Calculated properties

Crystal	Symmetry	Case	Method	Remark	Static dielectric constant	expt.
orthorhombic TiGeO<sub>4</sub>	Cmmm	biaxial ε<sub>∥</sub> = -2%, (100) plane	PBE	-	239.2	-
NaLiSe	F-43m	-2.25% biaxial strain in the (001) plane	PBE	-	8.2	-
rock-salt CsCl	Fm-3m	-	PBEsol	-	6.0	CsCl (Pm-3m): static permittivity 7.2 (infrared reflectivity oscillator fit)
tetragonal SrHI	P4/nmm	-	PBE+D3(BJ)	-	9.0	-
cubic perovskite cesium cadmium fluoride	Pm3̄m, cubic	-	PBEsol	-	9.9	-
orthorhombic MgGeN2	Pna21	-2.25% biaxial strain in the (001) plane, other dimensions held	PBE	-	8.8	-
Cd2ZnS2Se	P3m1	+3.6% uniaxial strain along [11-20], other dimensions held	PBE	doubtful	11.4	-
Mg3SSe2	P3m1	-1% uniaxial strain along [11-20]	PBE	-	7.1	-